Within DFT (PBEsol), cadmium metaborate (CdB2O4) [I4/m] is found to have a compression modulus of 51 GPa.
Cd3Be2Te5 [Imm2] was studied in DFT (PBEsol), where its compression modulus equals 48 GPa.
Within DFT (PBEsol), AgYS2 [C2/m] is found to have a compression modulus of 58 GPa.
Within DFT-LDA, AlSnZnZr [Pmmm] is found to have a compression modulus of 108 GPa.
TiPtSi [P-62m] was studied in optPBE-vdW, where its compression modulus equals 180 GPa.
Within DFT (PBEsol), Zn2SbNi3O8 [R-3m] (remark: not the ground state) is found to have a compression modulus of 175 GPa.
Ti2CoAl5 [C2/m] was studied in PET-OMat-S (machine-learned potential), where its compression modulus equals 105 GPa.
LuLaSi2 [Amm2] was studied in DFT (PBEsol), where its compression modulus equals 84 GPa.
Ga2Ni4DyLa [P-6m2] was studied in PET-OMat-S (machine-learned potential), where its compression modulus equals 89 GPa.
Within SevenNet-0 (machine-learned potential), PtNiMo5Ti [Pmm2] is found to have a compression modulus of 244 GPa.
PtPdRh6 [Cmmm] was studied in MACE-MPA-0 (machine-learned potential), where its compression modulus equals 253 GPa.
Within PET-OMat-S (machine-learned potential), Mn2Pd3Co4 [C2/m] is found to have a compression modulus of 133 GPa.
Zn4Ru2Lu3 [C2/m] was studied in DFT (PBEsol), where its compression modulus equals 99 GPa.
Zn3CdTe4 [I-42m] was studied in r2SCAN meta-GGA, where its compression modulus equals 47 GPa.
Within PET-OMAD-S (machine-learned potential), ZnMg3STeSe2 [Amm2] (cell parameters taken from Cd3ZnSTeSe2) is found to have a compression modulus of 38 GPa.
Li2SiTe3 [Imm2] was studied in MACE-MPA-0 (machine-learned potential) (remark: doubtful: the cell is unstable against strain in DFT), where its compression modulus equals 20 GPa.